{"formula": "wurtzite AlN", "sg": "P6₃mc, #186", "case": "Y_Al, charge +1, spin 1/2, about Cs symmetry, nucleus: Al with 4 N at 1.85 to 1.96 Å, 1.96 Å from the atom with the most spin", "xc": "r2SCAN on HSE06 geometries", "quadrupole coupling constant CQ(²⁷Al) [MHz]": 10.5, "integrated spin magnetization in the atom's Voronoi volume [electrons]": -0.003}